DFT results

According to G0W0@r²SCAN, inverse perovskite strontium lithium hydride has a least direct gap by G0W0 from r2SCAN of 5.14 eV and an excess of the least direct gap over the band gap by G0W0 from r2SCAN of 1.20 eV.

At the G0W0@r²SCAN level, LiTiIrSn [F-43m] (start: r²SCAN) shows a least direct gap by G0W0 from r2SCAN of 1.80 eV and an excess of the least direct gap over the band gap by G0W0 from r2SCAN of 0.41 eV.

At the G0W0@r²SCAN level, thallium difluorophosphate [P$\bar{1}$, triclinic] (start: r²SCAN) shows a least direct gap by G0W0 from r2SCAN of 7.25 eV and an excess of the least direct gap over the band gap by G0W0 from r2SCAN of 0.00 eV.

At the G0W0@r²SCAN level, ThTaN$_3$ [Pm$\bar{3}$m, cubic] (start: r²SCAN) shows a least direct gap by G0W0 from r2SCAN of 0.66 eV and an excess of the least direct gap over the band gap by G0W0 from r2SCAN of 0.00 eV.